DFT results

gaseous HF⁺, doublet, cation of: hydrogen fluoride by ωB97X-D3(BJ) => zero-point vibrational energy 0.189 eV, harmonic vibrational frequency 3046 cm^-1